wurtzite aluminum nitride, substitutional ruthenium on the aluminum site (Ru_Al), charge +2, spin 1/2, about Cs symmetry, nucleus: Al with 4 N at 1.86 to 1.96 Å, 3.05 Å from the atom with the most spin, mean of 2 alike by r²SCAN on HSE06 geometries -> ²⁷Al quadrupolar coupling constant 8.94 MHz, atomic spin population (Voronoi partitioning) 0.003 electrons
corundum (aluminium oxide), substitutional calcium on the aluminum site (Ca_Al), charge +1, spin 1, about C1 symmetry, nucleus: Al with 6 O at 1.80 to 2.16 Å, 2.16 Å from the atom with the most spin by HSE06 -> ²⁷Al quadrupolar coupling constant -6.46 MHz, EFG asymmetry parameter η 0.76, atomic spin population (Voronoi partitioning) -0.007 electrons, s-orbital spin population in the atom's PAW sphere -0.003 electrons, l = 1 component of the spin population in the atom's PAW sphere -0.004 electrons, Nd↑ − Nd↓ in the atom's PAW sphere -0.001 electrons